DFT results

- LiMgGaF6 (space group P42nm): r²SCAN0 net magnetic moment μ 0.00 Bohr magnetons per atom
- Y<sub>2</sub>ZrO<sub>5</sub> (013) surface (space group P2<sub>1</sub>/c, No. 14): DFT-r2SCAN surface energy γ 1.10 J m⁻²